Calculated properties

Formula	Symmetry	System	Theory	Result
Ti₁₃Pb₃(001) surface	Pmm2, #25	-	DFT-r2SCAN	E_ad of H using r²SCAN -1.24 eV
Ti₆AuZn(111) surface	Fm3̄m, #225	slab: large	DFT-r2SCAN	E_ad of H using r²SCAN -1.33 eV; E_ad of O using r²SCAN -3.89 eV; r2SCAN adsorption energy of H relative to that of O 2.56 eV
BaCu2As2	I4/mmm	(103) surface	DFT-r2SCAN	E_ad of H using r²SCAN 0.06 eV; E_ad of Cl using r²SCAN -1.44 eV; r2SCAN adsorption energy of H relative to that of Cl 1.50 eV
Mn₄FeGe(310) surface	Cm, #8	slab: large	DFT-r2SCAN	E_ad of H using r²SCAN -0.84 eV; E_ad of Cl using r²SCAN -1.90 eV; r2SCAN adsorption energy of H relative to that of Cl 1.06 eV